Simulation summary

Task: estimate the PBE0 result for HfGeSi2O8 (P21) (remark: doubtful: it includes the strain energy of another functional's geometry).
Answer: energy of mixing from HfSiO4 and GeSiO4 in the P21 structure 4.452 meV/atom